Crystal	Space group	Case	Method	Remark	Formation energy E_f [eV]
Ni9TaSi2	P4/mmm, tetragonal	neutral missing tantalum atom, 48-atom simulation cell, with respect to the elemental phases	OFR2	doubtful: it includes the strain energy of another functional's geometry	2.50
CdBaP2O7	P-1, triclinic	neutral missing phosphorus atom (site 1 of 2), 44-atom simulation cell, with respect to the elemental phases	r²SCAN	-	11.29